Simulation summary

Ca$_4$SbBr$_5$ (P2/m) by r²SCAN+rVV10 → cell volume per atom 32.0 Å3/atom
PdAu$_3$Be$_3$ (R3c) by GGA-PBEsol → cell volume per atom 13.2 Å3/atom